Computed values

According to scalar-relativistic r2SCAN, the carbon–vanadium neutral-atom pair in isolation (lowest electronic state found) has an E(HOMO) at a distance of 0.35 Å of -3.04 eV, an E(HOMO) at a distance of 0.4 Å of -1.83 eV, an E(HOMO) at a distance of 0.45 Å of -1.03 eV, an E(HOMO) at a distance of 0.5 Å of -2.72 eV, an E(HOMO) at a distance of 0.6 Å of -2.79 eV and an E(HOMO) at a distance of 0.7 Å of -2.92 eV.

At the scalar-relativistic r2SCAN level, the sodium–osmium neutral-atom pair in isolation (lowest electronic state found) shows an E(HOMO) at a distance of 1.2 Å of -3.52 eV, an E(HOMO) at a distance of 1.3 Å of -3.75 eV, an E(HOMO) at a distance of 1.4 Å of -3.83 eV, an E(HOMO) at a distance of 1.5 Å of -3.72 eV, an E(HOMO) at a distance of 1.6 Å of -3.65 eV and an E(HOMO) at a distance of 1.8 Å of -4.28 eV.

According to scalar-relativistic r2SCAN, the strontium–molybdenum neutral-atom pair in isolation (lowest electronic state found) has an E(HOMO) at a distance of 0.3 Å of -4.24 eV, an E(HOMO) at a distance of 0.4 Å of -1.25 eV, an E(HOMO) at a distance of 0.45 Å of -5.50 eV, an E(HOMO) at a distance of 0.5 Å of -6.11 eV, an E(HOMO) at a distance of 0.6 Å of -5.87 eV and an E(HOMO) at a distance of 0.7 Å of -6.01 eV.

According to scalar-relativistic r2SCAN, the beryllium–vanadium neutral-atom pair in isolation (lowest electronic state found) has an E(HOMO) at a distance of 0.07 Å of -4.21 eV, an E(HOMO) at a distance of 0.1 Å of -3.97 eV, an E(HOMO) at a distance of 0.125 Å of -3.17 eV, an E(HOMO) at a distance of 0.15 Å of -2.70 eV, an E(HOMO) at a distance of 0.2 Å of -3.96 eV and an E(HOMO) at a distance of 0.25 Å of -4.62 eV.

According to scalar-relativistic r2SCAN, an isolated pair of neutral Si and Cl atoms (lowest electronic state found) has an E(HOMO) at a distance of 0.9 Å of -2.43 eV, an E(HOMO) at a distance of 1 Å of -2.41 eV, an E(HOMO) at a distance of 1.1 Å of -2.44 eV, an E(HOMO) at a distance of 1.2 Å of -2.54 eV, an E(HOMO) at a distance of 1.3 Å of -2.71 eV and an E(HOMO) at a distance of 1.4 Å of -2.92 eV.

At the scalar-relativistic r2SCAN level, the chromium–molybdenum neutral-atom pair in isolation (lowest electronic state found) shows an E(HOMO) at a distance of 0.25 Å of -6.24 eV, an E(HOMO) at a distance of 0.3 Å of -5.52 eV, an E(HOMO) at a distance of 0.35 Å of -5.08 eV, an E(HOMO) at a distance of 0.4 Å of -5.77 eV, an E(HOMO) at a distance of 0.45 Å of -4.57 eV and an E(HOMO) at a distance of 0.5 Å of -3.19 eV.

According to scalar-relativistic r2SCAN, an isolated pair of neutral H and Au atoms (lowest electronic state found) has an E(HOMO) at a distance of 0.7 Å of -6.89 eV, an E(HOMO) at a distance of 0.8 Å of -6.86 eV, an E(HOMO) at a distance of 0.9 Å of -6.83 eV, an E(HOMO) at a distance of 1 Å of -6.80 eV, an E(HOMO) at a distance of 1.1 Å of -6.76 eV and an E(HOMO) at a distance of 1.2 Å of -6.73 eV.

According to scalar-relativistic r2SCAN, the zirconium–lutetium neutral-atom pair in isolation (lowest electronic state found) has an E(HOMO) at a distance of 2.4 Å of -3.42 eV.